Simulation summary

SrLaF5 (space group P4/mmm, #123) by vdW-DF3-opt2 (remark: doubtful) -> effective mass of electrons 8.35 m0
Cd2Sn2SiO8 (space group C2/m, #12), P = 7.5 GPa by r2SCAN meta-GGA -> effective mass of electrons 0.25 m0
Ba2MgF6 (space group I4/mmm) by r2SCAN meta-GGA -> effective mass of electrons 0.66 m0
TeAsI (space group P2_1/m, #11), +1.2% biaxial strain parallel to (100) by rev-vdW-DF2 (remark: doubtful) -> effective mass of electrons 0.21 m0
Y2TaNbN4O2 (space group Pm, #6) by HLE16 -> effective mass of electrons 4.81 m0
Na2SeO4 (space group Cmcm, #63), uniaxial strain ε = +1.5% along [010] by r2SCAN meta-GGA -> effective mass of electrons 0.56 m0
Sr4Ti3O10 (space group I4/mmm, #139) by DFT (PBEsol) -> effective mass of electrons 0.59 m0
TiNiGe half-Heusler, uniaxial strain ε = +1.6% along [111] by DFT (PBEsol) -> effective mass of electrons 0.89 m0
C6H11NSe5 (space group P1, #1), P = 2 GPa by rVV10 -> effective mass of electrons 1.22 m0
Al8P2As4BiSb (space group I-42m) by DFT (PBEsol) -> effective mass of electrons 0.29 m0
Mg8SeTe7 (space group Fmm2), -1.5% biaxial strain in the (100) plane by WC -> effective mass of electrons 0.18 m0
YScInN3 (space group Imm2, #44), uniaxial strain ∥ [001]: +1.5%, transverse dimensions constant by DFT (PBEsol) -> effective mass of electrons 0.38 m0